amorphous indium zinc oxide with an atomic In:Zn ratio of 1:1, In atom (bonded to 6 O at 2.12 to 2.57 Å), no defects, quench #3 by r2SCAN with semicore states (remark: such values missed their lab check, which had only other elements; a learned potential made the glass) -> quadrupole coupling C_Q of ¹¹⁵In -231 MHz
amorphous In-Ga-Zn oxide (In:Ga:Zn = 10:1:1), In atom (with a share of the trapped electrons; neighbours O at 2.08, 2.09, 2.18 and 2.25 Å; nearest metal In at 3.03 Å; 5.25 Å from the defect) at interstitial H (charge -1; as a hydroxyl; nearest metals In at 2.6 Å, In at 2.6 Å, In at 2.8 Å, In at 2.9 Å and In at 3.0 Å) by HSE06 on r2SCAN geometries (remark: such values missed their lab check, which had only other elements; a learned potential made the glass; it may ionize in a larger cell; metals trap two of the electrons, and in HSE06 such forms are almost never as stable as charge +1; includes a lasting rearrangement of the glass; the sign means little, as η is near 1) -> quadrupole coupling C_Q of ¹¹⁵In 112 MHz, field-gradient asymmetry η 0.96
amorphous indium zinc oxide with an atomic In:Zn ratio of 2:1, In atom (bonded to 5 O; to 4 O without the defect; 2.92 Å from the defect) at interstitial H (charge -1; as a hydroxyl; nearest metals In at 2.5 Å, Zn at 2.6 Å, In at 2.7 Å, In at 2.9 Å and In at 2.9 Å) by r²SCAN (remark: such values missed their lab check, which had only other elements; a learned potential made the glass; it may ionize in a larger cell; metals trap two of the electrons, and in HSE06 such forms are almost never as stable as charge +1; includes a lasting rearrangement of the glass) -> quadrupole coupling C_Q of ¹¹⁵In -219 MHz, field-gradient asymmetry η 0.13
amorphous indium gallium oxide with an atomic In:Ga ratio of 1:1, In atom (bonded to 5 O at 2.02 to 2.22 Å), no defects, quench #3 by HSE06 on r2SCAN geometries (remark: such values missed their lab check, which had only other elements; a learned potential made the glass) -> quadrupole coupling C_Q of ¹¹⁵In -327 MHz
amorphous InGaZnO4 of low density (4.75 g/cm³), In atom (bonded to 6 O; to 5 O without the defect; 3.03 Å from the defect) at interstitial H (charge +1; as a hydroxyl; nearest metals Ga at 2.5 Å, In at 2.8 Å, In at 2.9 Å, In at 3.0 Å and In at 3.0 Å) by r²SCAN (remark: such values missed their lab check, which had only other elements; a learned potential made the glass; includes a lasting rearrangement of the glass) -> quadrupole coupling C_Q of ¹¹⁵In 278 MHz, field-gradient asymmetry η 0.39
amorphous In-Ga-Zn oxide (In:Ga:Zn = 3:1:1), In atom (bonded to 5 O; 3.78 Å from the defect) at an O vacancy holding two H (charge +2; as one H on metal and a hydroxyl; the missing O was bonded to 1 In and 3 Zn; nearest metals In at 2.0 Å, Zn at 2.1 Å, Zn at 2.3 Å, Zn at 2.8 Å and Zn at 3.1 Å) by LAK on r2SCAN geometries (remark: such values missed their lab check, which had only other elements; a learned potential made the glass) -> quadrupole coupling C_Q of ¹¹⁵In 155 MHz
amorphous In-Ga-Zn oxide (In:Ga:Zn = 5:1:6), In atom (bonded to 5 O; 3.94 Å from the defect) at interstitial H (charge -1; as H on metal; nearest metals Zn at 1.7 Å, In at 2.0 Å, In at 2.8 Å, In at 3.0 Å and Zn at 3.1 Å) by LAK on r2SCAN geometries (remark: such values missed their lab check, which had only other elements; a learned potential made the glass; usually not the lowest form at this charge) -> quadrupole coupling C_Q of ¹¹⁵In -149 MHz
non-crystalline In–Ga–Zn oxide with [In]:[Ga]:[Zn] = 4:1:1, In atom (bonded to 5 O; 2.14 Å from the defect) at an O vacancy holding one H (charge -1; as H on metal; the missing O was bonded to 2 In and 1 Ga; nearest metals In at 1.7 Å, In at 1.8 Å, In at 2.1 Å, In at 3.0 Å and In at 3.6 Å) by HSE06 on r2SCAN geometries (remark: such values missed their lab check, which had only other elements; a learned potential made the glass; it may ionize in a larger cell; metals trap two of the electrons, and in HSE06 such forms are almost never as stable as charge +1) -> quadrupole coupling C_Q of ¹¹⁵In -209 MHz